First-principles data

r2SCAN meta-GGA gives a neutral Nb-on-Ag antisite in Nb2Co3Ag (Ama2) (36-atom cell) a DOS near E_F (about ±0.4 eV) of 1.068 states/eV per atom, a near-E_F spin polarization of -11.28 %, a total magnetic moment per cell of 21.01 μB and a largest single-site spin moment (m_max) of 1.493 μB.
r2SCAN+D3(BJ) predicts that a Mg(In) center in Au2InAl3 (#115) (1 out of 4) (remark: doubtful: it includes the strain energy of another functional's geometry) has a ΔE_sub of -0.49 eV.
HSE06 hybrid DFT predicts that the (110) surface of ZrO2 (Pca21) (10.9 Å film) has an ionisation energy of 6.59 eV.
r2SCAN meta-GGA gives a Sr(Ca) center in CaPbHf2O6 (#44) (1 out of 4) a theoretical largest energy gap near the Fermi level of 3.851 eV and a theoretical occupied-unoccupied gap of 3.851 eV.
HSE12s gives MnCu3N (#221) a largest single-site spin moment (m_max) of 4.566 μB.
r2SCAN+D3(BJ)+SOC predicts that a neutral N-on-Sc antisite in YScGa2N4 (P2/m) (32-atom cell, from the pure elements) has a formation enthalpy of 7.49 eV.
rVV10 predicts that the (100) surface plane of SrIr2Ge2 (#139) (4.2 Å thick film) (remark: doubtful) has a DOS near E_F (about ±0.2 eV) of 0.554 states/eV per atom.
HSE06 hybrid DFT gives the (010) surface plane of Ga2AlPAs2 (#44) (17.8 Å thick film) an electron affinity of 4.04 eV.